We ran DFT (PBEsol) on Mg3CuS3Se [Cm] (remark: without LO-TO splitting) and found that its ω_max(Γ) is 362 1/cm.

We ran rSCAN on LaTiTaO6 [P-31c, no. 163] and found that its theoretical band-gap energy is 3.98 eV.

We ran DFT (PBEsol) on CoPtF6 [R-3, no. 148] (under biaxial strain of -1.6% in the (10-10) plane) and found that its wavenumber of the lowest-lying optical phonon at the Brillouin zone centre (negative if imaginary) is 139.8 1/cm.

We ran hybrid DFT (HSE06) on Pb4Cd2S3Se3 [C2/m, no. 12] and found that its theoretical direct gap E_g,dir is 1.201 eV.

When InAlSe3 [Cc, no. 9] is calculated with HSEsol, the V/N is 26.6 Å3/atom.

We ran SevenNet-l3i5 (machine-learned potential) on MgHg4O5 [I4/m, no. 87] and found that its elastic stiffness coefficient c44 is 34.49 GPa, its isotropic Poisson ratio (VRH) is 0.369, its longitudinal wave speed c_L in a polycrystal is 3.335 km s⁻¹, its isotropic aggregate V_S is 1.521 km s⁻¹ and its Debye temperature from elastic constants is 209.4 K.

When Ba2SnS3 [C2/c] is calculated with hybrid DFT (HSE06), the electron effective mass is 0.70 m₀.

When Zr3S4Se2 [P3m1, no. 156] is calculated with rev-vdW-DF2, the theoretical direct gap E_g,dir is 0.997 eV.

We ran Stillinger-Weber (force field) on CdHgZnTe3 [Imm2, no. 44] and found that its wavenumber of the lowest-lying optical phonon at the Brillouin zone centre (negative if imaginary) is 48.48 1/cm.

We ran hybrid DFT (HSE06) on MnRuNiAl [F-43m, no. 216] ([001] axis strained uniaxially by +2.25%) and found that its N(E) within ~0.2 eV of E_F is 0.353 states/eV per atom, its spin polarization around the Fermi energy is 25.98 %, its largest local spin magnetic moment μ_spin is 3.998 Bohr magnetons, its E_strain is 3.751 meV/atom and its tension-positive uniaxial stress is 3.999 GPa.

We ran hybrid DFT (HSE06) on wurtzite AlN [P63mc] (-0.5% uniaxial strain along [0001]) and found that its theoretical band-gap energy is 5.63 eV. Measurements on unstrained AlN (2H, P63mc) find a band gap of 6.2 eV (300 K).

When Sr4PBiO [I4mm] is calculated with PBEsol+D3, the V/N is 28.2 Å3/atom.

When Al2AgCu5 [P4/mmm, no. 123] is calculated with r2SCAN+SOC, the N(E) within ~0.2 eV of E_F is 0.288 states/eV per atom.

We ran r2SCAN+rVV10 on BaPd2Si [R-3m, no. 166] and found that its V/N is 22.3 Å3/atom.

We ran PET-OMat-S (machine-learned potential) on Sr2Ni2Ru2Si3Ge [C2] and found that its formation energy is -0.58 eV atom⁻¹.

We ran hybrid DFT (HSE06) on BeHgZnS3 [Imm2, no. 44] (remark: without LO-TO splitting) and found that its ω_max(Γ) is 546 1/cm.

When Ru2PdPtO8 [Immm, no. 71] is calculated with DFT (r2SCAN), the crystal density is 8.216 g/cm³, the mean NN distance is 1.944 Å, the lattice parameter a is 6.290 Å, the lattice parameter b is 6.356 Å, the length of lattice vector c is 6.385 Å and the mean nearest-neighbour (NN) distance of palladium for a coordination number of 6 is 2.026 Å.

When HfZn [P4/nmm] is calculated with DFT (LDA), the theoretical band-gap energy is 0.00 eV.

We ran DFT (r2SCAN) on RbCsTl2BrCl3 [Pm, no. 6] (remark: without LO-TO splitting) and found that its ω_max(Γ) is 140 1/cm.

When RbMgAgTe2 [I-4m2, no. 119] is calculated with r2SCAN+D4, the V/N is 31.6 Å3/atom.

We ran DFT (PBEsol) on MgSn2ZnTe4 [C2/m, no. 12] and found that its N(E) within ~0.2 eV of E_F is 0.232 states/eV per atom.

We ran AM05 on Mg3Pt3Ge [R-3m, no. 166] and found that its V/N is 17.2 Å3/atom.

When Mg2Hg2ZnS5 [Cm, no. 8] is calculated with DFT (PBEsol) (remark: doubtful), the static relative permittivity is 11.2.

When CaZrHf2O7 [C2, no. 5] (under biaxial strain of +1% in the (001) plane) is calculated with hybrid DFT (HSE06), the maximum distance from O to its first-shell neighbors is 2.360 Å and the lattice strain perpendicular to the (001) planes is -0.975 %.

When fcc gold (ε_biax = +3% in the (111) plane, all other strains zero) is calculated with r2SCAN+rVV10, the ρ_0λ within the basal plane is 8.815 10⁻¹⁶ Ω m², the c-axis resistivity scaling figure of merit (ρ_0λ) is 8.721 10⁻¹⁶ Ω m², the E_strain is 27.91 meV/atom and the direction-averaged in-plane stress σ_ip (positive for tension) is 7.961 GPa.

When Mg2Cd4ZnSe7 [R3m] is calculated with HSE12s, the theoretical band-gap energy is 1.98 eV.

When Ti2B [R3m, no. 160] is calculated with DFT (r2SCAN), the electrical resistivity at 300 K is 69.7 μΩ cm.

When Ti2Ag2C [R-3m, no. 166] is calculated with DFT (LDA), the V/N is 13.9 Å3/atom.

We ran Stillinger-Weber (force field) on Zn6SeSTe4 [I222, no. 23] (under biaxial strain of -2.4% in the (010) plane) (remark: doubtful: it relaxed to a cell whose proportions differ from the given one's by over 8%; without LO-TO splitting) and found that its ω_max(Γ) is 396 1/cm.

We ran PET-OMAD-S (machine-learned potential) on Ti2Pd [P4/nmm, no. 129] and found that its formation energy is -0.34 eV atom⁻¹.

When CuInNO [Pmc21] is calculated with r2SCAN+rVV10 (remark: doubtful: it includes the strain energy of another functional's geometry), the formation energy is -0.35 eV atom⁻¹.

We ran Stillinger-Weber (force field) on Zn7S4TeSe2 [Cm, no. 8] and found that its V/N is 22.1 Å3/atom.